an In3Nb13(311) slab (#202) was studied in r2SCAN, where its E_surf equals 2.18 J/m2. a CuS2Br6(01-2) slab (#2) was studied in r2SCAN+rVV10, where its E_surf equals 0.18 J/m2. Within r2SCAN, an A15 GaNb3(100) slab is found to have an E_surf of 2.16 J/m2. Within r2SCAN+rVV10, the (111) surface of KDySe4 (P4/nbm) is found to have an E_surf of 0.58 J/m2. a Pt3TiSc2(112) slab (#71) was studied in r2SCAN, where its E_surf equals 1.56 J/m2. Within r2SCAN, the (010) surface of Ti3VMo (P21/m) is found to have an E_surf of 2.18 J/m2. Within r2SCAN, an AlYSe3(100) slab (#14) is found to have an E_surf of 0.19 J/m2. Within r2SCAN, a RhMnSb6(10-1) slab (#12) is found to have an E_surf of 0.68 J/m2. Within r2SCAN, a fluorite-type RaF2(111) slab is found to have an E_surf of 0.31 J/m2. Within r2SCAN, an Al9Ni3Er(0001) slab (#155) (NSP calculation) is found to have an E_surf of 1.59 J/m2. a GaMg2SbN4(010) slab (#7) was studied in r2SCAN+rVV10, where its E_surf equals 1.59 J/m2. a Zn2CdMgSe4(110) slab (#121) was studied in r2SCAN+rVV10, where its E_surf equals 0.54 J/m2. The (10-11) surface of Sm(OH)3 (P63/m) was studied in r2SCAN+rVV10, where its E_surf equals 0.69 J/m2. a NiMn3N antiperovskite(110) slab was studied in r2SCAN, where its E_surf equals 1.66 J/m2. Within r2SCAN, a CoZr6As2(11-20) slab (#189) (NSP calculation) is found to have an E_surf of 1.65 J/m2. a BeMgTe2(114) slab (#122) was studied in r2SCAN+rVV10, where its E_surf equals 0.65 J/m2. Within r2SCAN, a MnHf2(100) slab (#227) is found to have an E_surf of 1.99 J/m2. Within r2SCAN, a Ti5CaSr2Ba2O15(20-1) slab (#6) is found to have an E_surf of 1.19 J/m2. Within r2SCAN, an Ir3Li(011) slab (#44) is found to have an E_surf of 2.26 J/m2. The (023) surface of Pm4HgS2 (Cmcm) was studied in r2SCAN+rVV10, where its E_surf equals 1.08 J/m2. Within r2SCAN, the (110) surface of D022 NbAl3 (I4/mmm) is found to have an E_surf of 2.06 J/m2. a PtZnMgO4(211) slab (#74) was studied in r2SCAN, where its E_surf equals 1.59 J/m2. a Rh14Sr5B10(117) slab (#69) was studied in r2SCAN, where its E_surf equals 1.69 J/m2. Within r2SCAN+rVV10, a Pd25Ge9(10-12) slab (#147) is found to have an E_surf of 1.75 J/m2.